{"formula": "CH adsorbed on N-precovered Ru(0001) with 5.9 N atoms per nm²", "case": "slab area 1.02 × 10⁻¹⁴ cm² per cell", "xc": "rev-vdW-DF2", "net atoms-in-molecules (AIM) charge of the adsorbate [e]": -0.40, "adsorption-induced work function change [eV]": -0.15, "highest-frequency harmonic mode of the adsorbate [cm-1]": 3017}
{"formula": "clean beta-phase Si3N4(0001) substrate after O2 adsorption", "case": "0.67 intact molecules per nm²", "xc": "r²SCAN+rVV10", "remark": "the surface is metastable, as it has a lower form; at best metastable, as a reacted form is lower in r2SCAN+rVV10", "net QTAIM charge of the adsorbate [e]": -1.00, "adsorbate-induced shift of the vacuum level [eV]": 0.14, "modulus of the adsorbate's Hirshfeld-projected spin magnetic moment [μB]": 0.00}
{"formula": "IrCp adsorbed on Ir(111)", "xc": "rev-vdW-DF2", "net atoms-in-molecules (AIM) charge of the adsorbate [e]": 0.28, "ΔΦ (after minus before adsorption) at one adsorbate per 1.03 nm² [eV]": -1.30, "highest-frequency harmonic mode of the adsorbate [cm-1]": 3162}
{"formula": "NH3 adsorbed on graphite(0001)", "case": "coverage 0.77 per nm², intact", "xc": "r²SCAN+rVV10", "net QTAIM charge of the adsorbate [e]": 0.00, "work function change upon adsorption [eV]": -0.09}
{"formula": "atomic H adsorbed on Mo(110) precovered with 1.1 C6H6 per nm²", "case": "1.75 nm² cell", "xc": "rev-vdW-DF2", "net atoms-in-molecules (AIM) charge of the adsorbate [e]": -0.47, "adsorption-induced work function change [eV]": 0.00, "highest-frequency harmonic mode of the adsorbate [cm-1]": 1132}
{"formula": "pyridine adsorbed on TiN(111), with a full layer of NH in the places of the next N", "case": "1.08 intact molecules per nm²", "xc": "r²SCAN+rVV10", "remark": "an idealized termination", "net QTAIM charge of the adsorbate [e]": 0.00, "work function change upon adsorption [eV]": -0.01}
{"formula": "WCl6 on fluorinated monoclinic HfO2(-111) with 18.3 F/nm²", "case": "0.76 intact molecules per nm²", "xc": "r²SCAN+rVV10", "remark": "the surface is metastable, as it has a lower form", "net QTAIM charge of the adsorbate [e]": 0.04, "adsorbate-induced shift of the vacuum level [eV]": -0.31}
{"formula": "SiMe3(NHSiMe3) adsorbed on Si(100)-(2×1), with one H on each dimer atom", "case": "0.85 intact molecules per nm²", "xc": "r²SCAN+rVV10", "net QTAIM charge of the adsorbate [e]": -0.01, "adsorbate-induced shift of the vacuum level [eV]": -0.05}